| Formula | Space group | System | Functional | Remark | Result |
|---|---|---|---|---|---|
| monoclinic hafnium dioxide | P2$_{1}$/c | fluorine-niobium pair (F$_\text{i}$–Nb$_\text{Hf}$), lowest-energy configuration for each charge state | HSE06 | not checked against measurements | relaxation volume at charge +1, Fermi level at the top of the valence band -3.3 Å3; relaxation volume (charge state +1, electron reservoir at the CBM) -3.2 Å3 |
| wurtzite GaN | P63mc | Be on Ga's site next to Cd on Ga's site, in its lowest form at each charge | HSE06 | not checked against measurements | min eig(P$_{ij}$), elastic dipole tensor, q = -1, E$_{F}$ − E$_{VBM}$ = 0 (positive for expansion) -1.2 eV; intermediate principal value of the elastic dipole tensor (positive = expansive) for charge state -1, Fermi level at the VBM 2.0 eV; highest principal component of the elastic dipole tensor, P$_{max}$ (charge state -1, Fermi level at the valence band maximum, positive for expansion of the host) 4.5 eV |